Simulation summary

Formula; Symmetry; Functional; Result
Y2MgGeC; P4/mmm; r2SCAN; "yttrium 4d occupation number per atom 2.0; germanium 4s occupation number per atom 1.5; germanium 4s band centre (filled states only, Fermi level at zero) -8.16 eV; germanium 4p occupation number per atom 3.4; germanium 4p band centre (filled states only, Fermi level at zero) -1.93 eV; carbon 2p occupation number per atom 3.7"
KNpCl6; R-3; r2SCAN+rVV10; "potassium 3p occupation number per atom 6.0; band center ε_3p − E_VBM of occupied K states -12.31 eV; neptunium 6d occupation number per atom 2.4; neptunium 5f occupation number per atom 3.8; band center ε_5f − E_VBM of occupied Np states -1.17 eV; chlorine 3p occupation number per atom 5.3"
KFe2PdI8; #2; r2SCAN+U+rVV10; "potassium 3p occupation number per atom 6.0; band center ε_3p − E_VBM of occupied K states -13.33 eV; iron 3d occupation number per atom 6.3; band center ε_3d − E_VBM of occupied Fe states -4.32 eV; palladium 4d occupation number per atom 8.9; band center ε_4d − E_VBM of occupied Pd states -3.02 eV"
C5H6Cl3GeN; #14; r2SCAN+rVV10; "convex hull distance ΔE_hull 141 meV/atom; E_coh per atom 4.43 eV atom⁻¹; crystallographic density Dx 1.95 g cm⁻³"